First-principles data

Calculations on the (10-11) facet of Co<sub>4</sub>Pd [P-3m1, no. 164] (8.8 Å film) with MEAM (force field) yield an E<sub>surf</sub> of 2.06 J m⁻².